[r2SCAN meta-GGA] CdSiSb2 (I-42d): lowest Γ-point phonon frequency excluding acoustic modes (imaginary reported as negative) = 39.27 cm^-1, mean κ_lat (T = 300 K) = 6.508 W m⁻¹ K⁻¹, κph(300 K) perpendicular to the c axis = 6.759 W m⁻¹ K⁻¹, lattice thermal conductivity parallel to c (300 K) = 6.006 W m⁻¹ K⁻¹, direction-averaged lattice contribution to the thermal conductivity at 300 K with every element isotopically pure = 6.639 W m⁻¹ K⁻¹
[r2SCAN meta-GGA] Mg3Zn5O8 (P3m1): lowest Γ-point phonon frequency excluding acoustic modes (imaginary reported as negative) = 46.59 cm^-1, mean κ_lat (T = 300 K) = 31.16 W m⁻¹ K⁻¹, κph(300 K) perpendicular to the c axis = 37.69 W m⁻¹ K⁻¹, lattice thermal conductivity parallel to c (300 K) = 18.09 W m⁻¹ K⁻¹, direction-averaged lattice contribution to the thermal conductivity at 300 K with every element isotopically pure = 33.85 W m⁻¹ K⁻¹
[SevenNet-0 (machine-learned potential)] TaMo3CN3 (P3m1): lowest Γ-point phonon frequency excluding acoustic modes (imaginary reported as negative) = 22.79 cm^-1
[rVV10] Ti2CdCl4 (C2/m), external pressure of 2 GPa: lowest Γ-point phonon frequency excluding acoustic modes (imaginary reported as negative) = 21.29 cm^-1
[HSE06 hybrid DFT] BaNi2SbAs (I4mm): lowest Γ-point phonon frequency excluding acoustic modes (imaginary reported as negative) = -62.65 cm^-1
[DFT (PBEsol)] Cs2TeCl4I2 (I4/mmm), external pressure of 4.5 GPa: lowest Γ-point phonon frequency excluding acoustic modes (imaginary reported as negative) = 31.76 cm^-1, direction-averaged optical dielectric constant = 6.255, long-wavelength refractive index n∞ averaged over polarisation directions = 2.501
[MACE-MPA-0 (machine-learned potential)] hexagonal-diamond Ge (P63/mmc), -1% uniaxial strain along [1-100]: lowest Γ-point phonon frequency excluding acoustic modes (imaginary reported as negative) = 74.79 cm^-1
[PET-MAD-S 1.6 (machine-learned potential)] RaAu2Br6 (Immm): lowest Γ-point phonon frequency excluding acoustic modes (imaginary reported as negative) = 23.39 cm^-1
[r2SCAN meta-GGA] HfSiS4 (I41/amd): lowest Γ-point phonon frequency excluding acoustic modes (imaginary reported as negative) = -46.40 cm^-1, direction-averaged optical dielectric constant = 7.538, long-wavelength refractive index n∞ averaged over polarisation directions = 2.746, birefringence (ne − no) = 0.234
[PET-OMAD-S (machine-learned potential)] Zr2VB4 (Immm), (001)-plane biaxial strain: -2.4%: lowest Γ-point phonon frequency excluding acoustic modes (imaginary reported as negative) = 203.5 cm^-1
[PET-OMAD-S (machine-learned potential)] CuScSn (P63mc), constrained to the CuTiSn lattice: lowest Γ-point phonon frequency excluding acoustic modes (imaginary reported as negative) = 107.1 cm^-1
[CHGNet 0.3.0 (machine-learned potential)] Ti6O (P-31m), uniaxial ε_[11-20] = +2%, ε⊥ = 0: lowest Γ-point phonon frequency excluding acoustic modes (imaginary reported as negative) = -139.5 cm^-1
[Stillinger-Weber (force field)] Zn3Se2Te (Imm2): lowest Γ-point phonon frequency excluding acoustic modes (imaginary reported as negative) = 89.88 cm^-1
[SevenNet-0 (machine-learned potential)] SrRuP (P4/nmm), (001)-plane biaxial strain: -2.4%: lowest Γ-point phonon frequency excluding acoustic modes (imaginary reported as negative) = 58.40 cm^-1
[HSE06 hybrid DFT] FeCu2Ga4 (I4/mmm), (100)-plane biaxial strain: -2%: lowest Γ-point phonon frequency excluding acoustic modes (imaginary reported as negative) = 73.28 cm^-1
[r2SCAN meta-GGA] Ru2Al3 (I4/mmm), -2% uniaxial strain along [100]: lowest Γ-point phonon frequency excluding acoustic modes (imaginary reported as negative) = 149.6 cm^-1
[r2SCAN meta-GGA] ordered MoGe0.5Sn0.5 (R-3m): lowest Γ-point phonon frequency excluding acoustic modes (imaginary reported as negative) = -43.66 cm^-1
[HSE06 hybrid DFT] La2Rh4NiPdB2 (I4/mmm): lowest Γ-point phonon frequency excluding acoustic modes (imaginary reported as negative) = 64.77 cm^-1
[PET-OMat-S (machine-learned potential)] Ta4CuIrAl4 (Amm2): lowest Γ-point phonon frequency excluding acoustic modes (imaginary reported as negative) = 78.25 cm^-1
[DFT (PBEsol)] SrPt2Ga3 (P6/mmm): lowest Γ-point phonon frequency excluding acoustic modes (imaginary reported as negative) = 33.17 cm^-1
[DFT (PBEsol)] MgZn2Al2O6 (R3m): lowest Γ-point phonon frequency excluding acoustic modes (imaginary reported as negative) = 71.29 cm^-1, direction-averaged optical dielectric constant = 3.663, long-wavelength refractive index n∞ averaged over polarisation directions = 1.914, birefringence (ne − no) = 0.013
[DFT (PBEsol)] Ru2NiAl3 (P-3m1), external pressure of 2.5 GPa: lowest Γ-point phonon frequency excluding acoustic modes (imaginary reported as negative) = 190.4 cm^-1
[r2SCAN+D3(BJ)] IBr (P21/c), external pressure of 3 GPa: lowest Γ-point phonon frequency excluding acoustic modes (imaginary reported as negative) = 24.52 cm^-1
[DFT (PBEsol)] ordered Pd2Si0.5Ge0.5 (Imma): lowest Γ-point phonon frequency excluding acoustic modes (imaginary reported as negative) = 34.30 cm^-1
[DFT (PBEsol)] ordered Ga0.5Al0.5P (P-4m2), external pressure of 3 GPa: lowest Γ-point phonon frequency excluding acoustic modes (imaginary reported as negative) = 109.5 cm^-1, mean κ_lat (T = 300 K) = 50.12 W m⁻¹ K⁻¹, κph(300 K) perpendicular to the c axis = 52.81 W m⁻¹ K⁻¹, lattice thermal conductivity parallel to c (300 K) = 44.72 W m⁻¹ K⁻¹, direction-averaged lattice contribution to the thermal conductivity at 300 K with every element isotopically pure = 51.21 W m⁻¹ K⁻¹
[PET-OMAD-S+D3(BJ) (machine-learned potential)] SO3 (P21/c): lowest Γ-point phonon frequency excluding acoustic modes (imaginary reported as negative) = 47.48 cm^-1
[DFT (PBEsol)] Li2NaInI4 (P2/m): lowest Γ-point phonon frequency excluding acoustic modes (imaginary reported as negative) = 37.73 cm^-1, direction-averaged optical dielectric constant = 4.955, long-wavelength refractive index n∞ averaged over polarisation directions = 2.226
[r2SCAN meta-GGA] SrIn2P2 (R-3m): lowest Γ-point phonon frequency excluding acoustic modes (imaginary reported as negative) = 63.09 cm^-1, mean κ_lat (T = 300 K) = 8.107 W m⁻¹ K⁻¹, κph(300 K) perpendicular to the c axis = 8.558 W m⁻¹ K⁻¹, lattice thermal conductivity parallel to c (300 K) = 7.204 W m⁻¹ K⁻¹, direction-averaged lattice contribution to the thermal conductivity at 300 K with every element isotopically pure = 8.136 W m⁻¹ K⁻¹
[PET-MAD-S 1.6 (machine-learned potential)] LiNaGeF6 (P312): lowest Γ-point phonon frequency excluding acoustic modes (imaginary reported as negative) = 130.5 cm^-1
[HSE06 hybrid DFT] La2Pd3Ge (R-3m): lowest Γ-point phonon frequency excluding acoustic modes (imaginary reported as negative) = 63.69 cm^-1
[PET-OMat-S (machine-learned potential)] CaCu2Ag2 (I4/mmm): lowest Γ-point phonon frequency excluding acoustic modes (imaginary reported as negative) = 94.57 cm^-1
[DFT (PBEsol)] SrCaCdS3 (C2/c): lowest Γ-point phonon frequency excluding acoustic modes (imaginary reported as negative) = 15.89 cm^-1, direction-averaged optical dielectric constant = 6.155, long-wavelength refractive index n∞ averaged over polarisation directions = 2.481